Simulation summary

compound & case & method & remark & result \\
\hline
bare ruthenium(0001) & (cyclopentadienyl)tris(dimethylamido)hafnium adsorbed on a full inhibitor layer of bis(dimethylamino)dimethylsilane (bound by SiMe2(NMe2)2 → SiC6H17N2* + ½ H2; 1.9 per nm²), 1.57 nm² periodic slab model & transition-state theory on r2SCAN+rVV10 & not checked against measurements; with estimated vibrations & Arrhenius activation energy of molecular desorption (250 °C) 0.68 eV; log10 of the prefactor of molecular desorption in s⁻¹ (250 °C) 19.1; log10 of the rate constant of molecular desorption in s⁻¹ (150 °C) 10.9; log10 of the rate constant of molecular desorption in s⁻¹ (250 °C) 12.5 \\
bare W(110) & CF3C2H4SH adsorbed, 1.13 nm² cell & transition-state theory on rev-vdW-DF2//r2SCAN+rVV10 & this method missed its lab check on desorption & Arrhenius activation energy of molecular desorption (250 °C) 1.63 eV; log10 of the rate constant of molecular desorption in s⁻¹ (150 °C) -0.7; log10 of the rate constant of molecular desorption in s⁻¹ (250 °C) 3.0; log10 of the rate constant of molecular desorption in s⁻¹ (350 °C) 5.5; log10 of the rate constant of molecular desorption in s⁻¹ (450 °C) 7.3 \\
a-Al$_{2}$O$_{3}$ with an OH site density of 7.2 sites/nm² & (2,4-dimethylpentadienyl)(ethylcyclopentadienyl)ruthenium adsorbed, 1.11 nm² periodic slab model & transition-state theory on HSE06-D3(BJ)//r2SCAN+rVV10 & not checked against measurements; one patch of a glass that a learned potential made; the slab has a lower form & Arrhenius activation energy of molecular desorption (250 °C) 1.25 eV; log10 of the rate constant of molecular desorption in s⁻¹ (150 °C) 3.4; log10 of the rate constant of molecular desorption in s⁻¹ (250 °C) 6.2; log10 of the rate constant of molecular desorption in s⁻¹ (350 °C) 8.1; log10 of the rate constant of molecular desorption in s⁻¹ (450 °C) 9.5 \\
a-SiO$_{2}$ with an OH site density of 4.1 sites/nm² & isopropoxodimethylaluminium adsorbed, 1.45 nm² periodic slab model & transition-state theory on optB88-vdW//r2SCAN+rVV10 & not checked against measurements; one patch of a glass that a learned potential made; the reference surface relaxed to a lower form; the slab has a lower form & Arrhenius activation energy of molecular desorption (250 °C) 1.87 eV; log10 of the rate constant of molecular desorption in s⁻¹ (150 °C) -1.8; log10 of the rate constant of molecular desorption in s⁻¹ (250 °C) 2.5; log10 of the rate constant of molecular desorption in s⁻¹ (350 °C) 5.4; log10 of the rate constant of molecular desorption in s⁻¹ (450 °C) 7.5 \\
amorphous Si$_{3}$N$_{4}$ film surface with NH$_{2}$ and NH site densities of 4.3 and 4.3 nm⁻², respectively & H2O adsorbed on a full inhibitor layer of acetic acid (bound by AcOH + NH2* → C2H3O2* + NH3; 4.3 per nm²), 1.16 nm² periodic slab model & transition-state theory on rev-vdW-DF2//r2SCAN+rVV10 & r2SCAN+rVV10 missed its lab check on layers' densities and losses; one patch of a glass that a learned potential made; the slab has a lower form & Arrhenius activation energy of molecular desorption (250 °C) 0.45 eV; log10 of the rate constant of molecular desorption in s⁻¹ (150 °C) 10.5; log10 of the rate constant of molecular desorption in s⁻¹ (250 °C) 11.5; log10 of the rate constant of molecular desorption in s⁻¹ (350 °C) 12.2; log10 of the rate constant of molecular desorption in s⁻¹ (450 °C) 12.7 \\
pristine Si(100) with tilted dimers in a p(2×2) arrangement & BCl3 adsorbed, 1.18 nm² periodic slab model & transition-state theory on rev-vdW-DF2//r2SCAN+rVV10 & this method missed its lab check on desorption & Arrhenius activation energy of molecular desorption (250 °C) 0.90 eV; log10 of the rate constant of molecular desorption in s⁻¹ (150 °C) 5.7; log10 of the rate constant of molecular desorption in s⁻¹ (250 °C) 7.7; log10 of the rate constant of molecular desorption in s⁻¹ (350 °C) 9.1; log10 of the rate constant of molecular desorption in s⁻¹ (450 °C) 10.1 \\
bare molybdenum(110) & MoCl5 adsorbed on a full inhibitor layer of methanethiol (bound by MeSH → CH3S* + ½ H2; 7.8 per nm²), 1.54 nm² periodic slab model & transition-state theory on r2SCAN+rVV10 & not checked against measurements; each molecule is taken to wait as the bound ion; the adsorbed precursor is ionized, so this holds only at about one per cell; with estimated vibrations & Arrhenius activation energy of molecular desorption (400 °C) 2.47 eV; log10 of the prefactor of molecular desorption in s⁻¹ (400 °C) 16.8; log10 of the rate constant of molecular desorption in s⁻¹ (250 °C) -7.0; log10 of the rate constant of molecular desorption in s⁻¹ (400 °C) -1.7; log10 of the rate constant of molecular desorption in s⁻¹ (550 °C) 1.7 \\
clean (100) surface of TiN & tetrakis(dimethylamido)molybdenum adsorbed on a full inhibitor layer of bis(dimethylamino)dimethylsilane (bound by SiMe2(NMe2)2 → SiC4H12N* + C2H6N*; 1.1 per nm²), less one molecule per cell,, 1.78 nm² periodic slab model & transition-state theory on rev-vdW-DF2//r2SCAN+rVV10 & not checked against measurements; with estimated vibrations & Arrhenius activation energy of molecular desorption (250 °C) 2.55 eV; log10 of the rate constant of molecular desorption in s⁻¹ (150 °C) -6.6; log10 of the rate constant of molecular desorption in s⁻¹ (250 °C) -0.8; log10 of the rate constant of molecular desorption in s⁻¹ (350 °C) 3.1 \\